First-principles data

Within HSE06 on r²SCAN geometries, an O atom (bonded to 2 In and 2 Zn; 3.81 Å from the defect) at an O vacancy with one H 2.1 Å away (charge -1; as H on metal; the missing O was bonded to 2 In and 2 Zn; the metals nearest to the vacant site are Zn at 1.7 Å, In at 2.0 Å, Zn at 2.3 Å, In at 2.6 Å and Zn at 2.6 Å) in amorphous In-Zn oxide (In:Zn = 1:3) (remark: such values missed their lab check; a learned potential made the glass; it may ionize in a larger cell; metals trap two of the electrons, and in HSE06 such forms are almost never as stable as charge +1) is found to have a C_Q (e²qQ/h) of ¹⁷O of 2.19 MHz.
Sr on Hf's site in HfO2 (Pca21) (net spin 0 μB at charge 0 and 1 μB at charge -1) was studied in r²SCAN (remark: one charge is never the lowest (negative U); such barriers missed their lab check, and real ones can be far lower), where its hole capture barrier E_b (classical, CCD, initial charge state q = -1) equals 0.44 eV.
Within RPBE//rev-vdW-DF2, the dissociation of adsorbed SiH₂I₂ into adsorbed SiHI₂ and H on CH₂CHCH₂-precovered Co/Si-terminated CoSi(100) (3.4 CH₂CHCH₂/nm²) (surface cell area 1.17 nm²) (remark: the layer rearranges into a higher form than its reference, and a lower one may exist; the top lies below the separated reactants or products) is found to have an activation energy of the reverse reaction from the separately adsorbed products of 0.12 eV and an E_a,app (from the gas-phase reactant) of 0.48 eV.
Within r²SCAN+rVV10, a shorted capacitor of tetragonal (P4mm) PbTiO₃ (001) on SrO-ended SrRuO₃(001) and under SrO-ended SrVO₃(001) (17 cation planes thick, ending in TiO2, cubic perovskite SrRuO3 and cubic perovskite SrVO3 strained to fit the film, abrupt single-domain model, polarized away from the top interface, reached by spontaneous reversal from the opposite polarity, planes counted from the interface that the polarization points away from) (remark: not checked against measurements) is found to have an out-of-plane polar cation–anion displacement in cation layer 1 of 0.26 Å, an out-of-plane polar cation–anion displacement in cation layer 2 of 0.26 Å, an out-of-plane polar cation–anion displacement in cation layer 3 of 0.22 Å, an out-of-plane polar cation–anion displacement in cation layer 4 of 0.27 Å, an out-of-plane polar cation–anion displacement in cation layer 5 of 0.22 Å and an out-of-plane polar cation–anion displacement in cation layer 6 of 0.27 Å.